First-principles data

the reaction Zn(C2H5)2* + MoF6* → Zn(C2H5)2F* + MoF5* on Mo(110) was studied in harmonic transition-state theory on RPBE//rev-vdW-DF2 (remark: an adsorbed state has a lower form, perhaps behind a barrier; the path may rise further; only an estimate, as no saddle converged; further bonds break past the saddle), where its log10 of the forward rate constant in s⁻¹ (200 °C, per site at unit coverages) equals 11.3, its log10 of the forward rate constant in s⁻¹ (300 °C, per site at unit coverages) equals 11.5 and its log10 of the forward rate constant in s⁻¹ (400 °C, per site at unit coverages) equals 11.6. the HCOOH* fragmentation step giving HCO* + OH* on an Ru(0001) slab was studied in harmonic transition-state theory on rev-vdW-DF2 (remark: this method missed its lab check on barriers), where its log10 of the forward rate constant in s⁻¹ (200 °C) equals 9.7, its log10 of the forward rate constant in s⁻¹ (300 °C) equals 10.1, its log10 of the forward rate constant in s⁻¹ (400 °C) equals 10.4, its log10 of the backward rate constant in s⁻¹ (300 °C, per site at unit coverages) equals 5.6 and its log10 of the reaction probability per collision from the gas (300 °C) equals -0.1.